Calculated properties

Task: estimate the DD-PBE0 on HSE06 geometries result for Ni on Hf's site in monoclinic HfO2 [P21/c] (charge 0, spin 1, about C1 symmetry) (remark: the ground state is unsure).
Answer: net spin on all the Hf atoms -0.01 electrons, net spin on all the Ni atoms 0.99 electrons and net spin on all the O atoms 1.02 electrons